Formula	Symmetry	Functional	Remark	Electron effective mass [mₑ]
Mg2 Ni1 O3	Immm	DFT (PBEsol)	doubtful	1.43
Ca1 Hf1 K2 S4	P2/m	vdW-DF2	-	0.63
Ge1 Pd2 Si1 Ti2	R3m	DFT-LDA	-	1.14
Mg2 O4 Pd1	Cmmm	HSE06 hybrid DFT	-	0.71